DFT results

When triclinic CdAlBr3Cl (space group P-1) is calculated with HSE06+D3, the volume is 29.8 Å³/atom.